DFT results

We ran DFT-PBEsol on CSi<sub>4</sub> (I-4m2) and found that its density of states within about 0.2 eV of the Fermi energy is 0.107 states/eV per atom.